Calculations on interstitial O in amorphous Ga-Zn oxide (Ga:Zn = 2:1) (at a site where it rests at charge 0 as a peroxide ion, with O bonded to Ga at 1.95 Å, Zn at 2.03 Å, Ga at 2.03 Å, and O bonded to Ga at 1.99 Å, Zn at 2.22 Å) with r2SCAN (remark: a learned potential made the glass; not checked against measurements, and a related check on crystals missed; the RPA puts such levels lower in energy; one site in one model; includes a lasting rearrangement of the glass) yield an E_CBM - E(2-/0) of 1.49 eV.
Calculations on Y on B's site in free-standing monolayer h-BN with HSE06 (remark: the electrons may not be bound; the conduction band edge is a weakly bound state; such values missed their lab check) yield an E_CBM - E(-/0) of 0.92 eV.
Calculations on V_O in amorphous In-Ga-Zn-O (In:Ga:Zn = 5:1:6 at. ratio) (mean across sites) with HSE06 (remark: a learned potential made the glass; not checked against measurements; the RPA puts such levels lower in energy; leaves out sites that trap nothing, so probably too deep for the whole film; some of its traps are shallow in r2SCAN, and may ionise in a larger cell) yield an ε(+2/0) referenced downward from E_CBM, both charge states constrained to one site of -0.09 eV.
Calculations on Cl substituting for S in freestanding pentagonal-structured monolayer PdS₂ with r2SCAN+rVV10 (remark: such values missed their lab check) yield an E_CBM - E(-/0) of 0.13 eV.
With HISS, we obtain for interstitial O in amorphous In-Ga-Zn oxide (In:Ga:Zn = 2:1:3) (at a site where it rests at charge 0 as a peroxide ion, with O bonded to Zn at 2.01 Å, Ga at 2.13 Å, Zn at 2.39 Å, and O bonded to Zn at 1.98 Å, Zn at 2.09 Å, In at 2.50 Å) (remark: a learned potential made the glass; not checked against measurements, and a related check on crystals missed; a single hole may be bound too weakly; one site in one model) an E_CBM - E(-/0) of 0.49 eV and an E(-/0) - E_VBM of 2.51 eV.
Calculations on H at an interstitial site in amorphous In-Al-Zn oxide (In:Al:Zn = 3:1:2 at. ratio) (sample #2, 154 atoms) with r2SCAN (remark: a learned potential made the glass; not checked against measurements; the RPA puts such levels lower in energy) yield a conduction band minimum minus the (+1/-1) transition level from the lowest formation energy over sites in each charge state (only the hydride included for -1) of -1.03 eV and an energy of the conduction band minimum relative to the (+1/-1) transition level, between each charge state's most favourable site of -0.64 eV.
With HISS, we obtain for low-density amorphous InGaZnO₄ (mass density 5.53 g/cm³) containing an O_i defect (at a site where it rests at charge 0 as a peroxide ion, with O bonded to Zn at 2.06 Å, Ga at 2.28 Å, In at 2.38 Å, and O bonded to Zn at 2.01 Å, In at 2.19 Å) (remark: a learned potential made the glass; not checked against measurements, and a related check on crystals missed; one site in one model) an E_CBM - E(2-/0) of 1.29 eV and an E(2-/0) - E_VBM of 2.28 eV.